DFT results

r²SCAN+D3(BJ) gives W2Se3S [Cm] a formation energy per atom of -0.70 eV/atom.
PBE+D3(BJ) predicts that Sb4Se3Te3 [Pm] (-1% uniaxial strain along [100]) has a length of lattice vector a of 11.55 Å, a cell length b of 4.113 Å, a unit-cell parameter c of 12.28 Å, a mass density of 6.300 g/cm³, a mean nearest-neighbour distance of 2.777 Å and a shortest Sb–neighbor distance in the first coordination shell of 2.635 Å.
r2SCAN predicts that MoAl [Cmmm] (under uniaxial strain of +4.5% in the [100] direction, other dimensions fixed) has a mean nearest-neighbour distance of 2.732 Å, a shortest Al–neighbor distance in the first coordination shell of 2.732 Å and a d$_{max}$ from Al to its first coordination shell of 3.427 Å.
PET-OMat-S (machine-learned potential) gives C2 Cu3 Pr1 [#191] a Voigt–Reuss–Hill shear modulus of 34.72 GPa, a polycrystalline Young's modulus (Hill) of 96.43 GPa, a second-order elastic constant C$_{11}$ of 215.4 GPa, a second-order elastic constant C$_{12}$ of 96.66 GPa, a second-order elastic constant C$_{13}$ of 123.4 GPa and a second-order elastic constant C$_{33}$ of 182.6 GPa.
WC predicts that Ni$_3$Zn [Pm$\bar{3}$m] has a density of states within about 0.2 eV of the Fermi energy of 1.032 states/eV per atom, a Fermi velocity averaged over the Fermi surface of 2.487 10⁵ m/s, a near-E$_F$ spin polarization of -37.64 % and a largest local spin magnetic moment μ$_{spin}$ of 0.433 μ_B.
EAM (force field) predicts that CoNiAl3 [R3m] (-3% biaxial strain in the (0001) plane, other dimensions held) has an elastic strain energy of 30.73 meV atom⁻¹ and an average in-plane normal stress (+ tensile, − compressive) of -13.13 GPa.
PBE predicts that Ba$_2$CaTi$_3$O$_9$ [Amm2] ((001) biaxial strain, ε = -0.75%) (remark: doubtful) has a direction-averaged hole mass m$_h$ (harmonic mean) of 1.339 m₀.
SevenNet-l3i5 (machine-learned potential) predicts that Mn$_2$CoO$_3$ [P$\bar{3}$m1] has a bulk modulus B of 140 GPa.
PBE predicts that Sn2GeSi [P-4m2] (-0.5% uniaxial strain along [110]) has an elastic strain energy of 0.134 meV atom⁻¹ and a σ (uniaxial, tension positive) of -0.277 GPa.
WC predicts that SnPb$_2$S$_3$ [Immm] ((001) biaxial strain, ε = +3%) has a V/N of 25.9 Å³ per atom.
PBEsol predicts that GaAlO$_3$ [R32] (R32-ordered, unlike-pair fraction 29%) has a formation energy per atom of -2.54 eV/atom.
PET-OMAD-S (machine-learned potential) predicts that h-ScN [P6$_3$/mmc] has a Voigt–Reuss–Hill shear modulus of 77.08 GPa, a polycrystalline Young's modulus (Hill) of 199.8 GPa and a ν$_H$ of 0.296.